Computed values

Q: What does DFT (r2SCAN) give for TiNiGe in R3m?
A: The transport spin polarisation Pt (negative for minority spin) is 0.00 %.